rhombohedral LaAlO3 (R-3c), Mg on Al's site next to Sr on La's site, in its lowest form at each charge / DD-r2SCAN (remark: rough, as the host's stress is far from linear; not checked against measurements) / algebraically smallest eigenvalue of Pij, the elastic dipole tensor, in the 0 charge state (positive if the crystal expands): 6.6 eV / P2 (q = 0), elastic dipole tensor eigenvalue with P1 ≤ P2 ≤ P3 (positive for expansion): 18.8 eV / P1 in the 0 charge state (elastic dipole principal values ordered P1 ≥ P2 ≥ P3, positive for dilatation of the crystal): 20.4 eV
monoclinic hafnium oxide, scandium replacing hafnium complexed with fluorine replacing oxygen (ScHf–FO), lowest formation energy configuration for each q / DFT-r2SCAN (remark: not checked against measurements) / algebraically smallest eigenvalue of Pij, the elastic dipole tensor, in the 0 charge state (positive if the crystal expands): -2.4 eV / P2 (q = 0), elastic dipole tensor eigenvalue with P1 ≤ P2 ≤ P3 (positive for expansion): 0.3 eV / P1 in the 0 charge state (elastic dipole principal values ordered P1 ≥ P2 ≥ P3, positive for dilatation of the crystal): 2.1 eV
bixbyite scandium oxide, nitrogen replacing oxygen complexed with nitrogen replacing oxygen (NO–NO), lowest formation energy configuration for each q / DFT-HSE06 (remark: the supercell may bias an open shell's anisotropy; not checked against measurements) / lowest principal elastic dipole moment at charge +3 and EF = Ev (positive sign: defect expands the lattice): 8.1 eV / intermediate principal component of the defect elastic dipole in charge state +3, Fermi energy at the valence-band maximum, positive for a defect that expands the host: 15.1 eV / maximum principal elastic dipole, charge +3, EF − E_VBM = 0 (positive for expansion): 17.9 eV
ZB gallium arsenide, gallium vacancy complexed with sulfur replacing arsenic (VGa–SAs), lowest formation energy configuration for each q / DFT-HSE06 / lowest principal elastic dipole moment at charge -2 and EF = Ev (positive sign: defect expands the lattice): -8.4 eV / intermediate principal component of the defect elastic dipole in charge state -2, Fermi energy at the valence-band maximum, positive for a defect that expands the host: -8.4 eV / maximum principal elastic dipole, charge -2, EF − E_VBM = 0 (positive for expansion): -6.0 eV
wurtzite zinc oxide, sodium replacing zinc complexed with silver replacing zinc (NaZn–AgZn), lowest formation energy configuration for each q / DFT-HSE06 (remark: not checked against measurements) / lowest principal elastic dipole moment at charge -1 and EF = Ev (positive sign: defect expands the lattice): 7.8 eV / intermediate principal component of the defect elastic dipole in charge state -1, Fermi energy at the valence-band maximum, positive for a defect that expands the host: 10.4 eV / maximum principal elastic dipole, charge -1, EF − E_VBM = 0 (positive for expansion): 12.1 eV
HfZrO4 (Pc), La on Zr's site next to Y on Hf's site, an ordered alloy, in its lowest form at each charge / DD-r2SCAN (remark: the pair may not be bound; not checked against measurements) / lowest principal elastic dipole moment at charge -2 and EF = Ev (positive sign: defect expands the lattice): 23.6 eV / intermediate principal component of the defect elastic dipole in charge state -2, Fermi energy at the valence-band maximum, positive for a defect that expands the host: 30.0 eV / maximum principal elastic dipole, charge -2, EF − E_VBM = 0 (positive for expansion): 40.8 eV
4H-SiC (P63mc), S on C's site next to vanadium (V, which isn't a vacancy) on Si's site, in its lowest form at each charge / DFT-r2SCAN (remark: not checked against measurements) / lowest principal elastic dipole moment at charge +1 and EF = Ev (positive sign: defect expands the lattice): 7.3 eV / intermediate principal component of the defect elastic dipole in charge state +1, Fermi energy at the valence-band maximum, positive for a defect that expands the host: 24.2 eV / maximum principal elastic dipole, charge +1, EF − E_VBM = 0 (positive for expansion): 24.2 eV
wurtzite aluminum nitride (P6_3mc, hexagonal), zinc replacing aluminum complexed with zinc replacing aluminum (ZnAl–ZnAl), lowest formation energy configuration for each q / DFT-r2SCAN (remark: not checked against measurements) / algebraically smallest eigenvalue of Pij, the elastic dipole tensor, in the 0 charge state (positive if the crystal expands): 6.0 eV / P2 (q = 0), elastic dipole tensor eigenvalue with P1 ≤ P2 ≤ P3 (positive for expansion): 7.2 eV / P1 in the 0 charge state (elastic dipole principal values ordered P1 ≥ P2 ≥ P3, positive for dilatation of the crystal): 12.3 eV
cubic diamond (carbon), carbon interstitial complexed with substitutional silicon (C_i–Si_C), lowest formation energy configuration for each q / DFT-HSE06 / algebraically smallest eigenvalue of Pij, the elastic dipole tensor, in the 0 charge state (positive if the crystal expands): 37.4 eV / P2 (q = 0), elastic dipole tensor eigenvalue with P1 ≤ P2 ≤ P3 (positive for expansion): 42.8 eV / P1 in the 0 charge state (elastic dipole principal values ordered P1 ≥ P2 ≥ P3, positive for dilatation of the crystal): 87.8 eV
monoclinic zirconia (P2_1/c, monoclinic), germanium replacing zirconium complexed with carbon replacing oxygen (GeZr–CO), lowest formation energy configuration for each q / DD-r2SCAN (remark: not checked against measurements) / lowest principal elastic dipole moment at charge -2 and EF = Ev (positive sign: defect expands the lattice): -5.4 eV / intermediate principal component of the defect elastic dipole in charge state -2, Fermi energy at the valence-band maximum, positive for a defect that expands the host: 8.7 eV / maximum principal elastic dipole, charge -2, EF − E_VBM = 0 (positive for expansion): 19.0 eV
beta-Ga2O3 (C2/m), Ge on Ga's site next to Zn on Ga's site, in its lowest form at each charge / DFT-r2SCAN (remark: not checked against measurements) / algebraically smallest eigenvalue of Pij, the elastic dipole tensor, in the 0 charge state (positive if the crystal expands): 1.3 eV / P2 (q = 0), elastic dipole tensor eigenvalue with P1 ≤ P2 ≤ P3 (positive for expansion): 1.5 eV / P1 in the 0 charge state (elastic dipole principal values ordered P1 ≥ P2 ≥ P3, positive for dilatation of the crystal): 1.7 eV
rock-salt magnesium oxide, sodium replacing magnesium complexed with gallium replacing magnesium (NaMg–GaMg), lowest formation energy configuration for each q / DD-r2SCAN (remark: the pair may not be bound; not checked against measurements) / lowest principal elastic dipole moment at charge -2 and EF = Ev (positive sign: defect expands the lattice): 22.0 eV / intermediate principal component of the defect elastic dipole in charge state -2, Fermi energy at the valence-band maximum, positive for a defect that expands the host: 24.0 eV / maximum principal elastic dipole, charge -2, EF − E_VBM = 0 (positive for expansion): 25.8 eV
zircon (ZrSiO4), lanthanum replacing zirconium complexed with fluorine replacing oxygen (LaZr–FO), lowest formation energy configuration for each q / HSEsol (remark: the supercell may bias an open shell's anisotropy; not checked against measurements) / lowest principal elastic dipole moment at charge +1 and EF = Ev (positive sign: defect expands the lattice): 20.7 eV / intermediate principal component of the defect elastic dipole in charge state +1, Fermi energy at the valence-band maximum, positive for a defect that expands the host: 26.4 eV / maximum principal elastic dipole, charge +1, EF − E_VBM = 0 (positive for expansion): 32.5 eV
β-silicon nitride (P6_3/m, hexagonal), carbon replacing silicon complexed with carbon replacing nitrogen (CSi–CN), lowest formation energy configuration for each q / DFT-HSE06 (remark: not checked against measurements) / lowest principal elastic dipole moment at charge -3 and EF = Ev (positive sign: defect expands the lattice): -2.1 eV / intermediate principal component of the defect elastic dipole in charge state -3, Fermi energy at the valence-band maximum, positive for a defect that expands the host: 11.4 eV / maximum principal elastic dipole, charge -3, EF − E_VBM = 0 (positive for expansion): 14.5 eV
body-centered cubic tantalum, tantalum vacancy complexed with substitutional palladium (VTa–PdTa), at the global minimum of its migration energy profile / DFT-r2SCAN (remark: the same calculation in PBEsol missed its lab check) / P_min, lowest principal value of the elastic dipole tensor Pij (P > 0 for expansion): -15.4 eV / median of the three elastic dipole tensor eigenvalues (positive when the crystal tends to expand): -15.4 eV / largest principal value of the elastic dipole tensor (positive for lattice expansion): -14.6 eV
zircon-type hafnium silicate, phosphorus replacing silicon complexed with phosphorus replacing silicon (PSi–PSi), lowest formation energy configuration for each q / DFT-r2SCAN (remark: the pair may not be bound; not checked against measurements) / lowest principal elastic dipole moment at charge +2 and EF = Ev (positive sign: defect expands the lattice): -10.3 eV / intermediate principal component of the defect elastic dipole in charge state +2, Fermi energy at the valence-band maximum, positive for a defect that expands the host: -2.7 eV / maximum principal elastic dipole, charge +2, EF − E_VBM = 0 (positive for expansion): -2.5 eV